| Formula | Space group | Theory | Lowest zone-centre optic mode frequency (negative when imaginary) [cm-1] |
|---|---|---|---|
| Mo₄Nb₃ | No. 12 | MACE-MPA-0 (machine-learned potential) | 123.5 |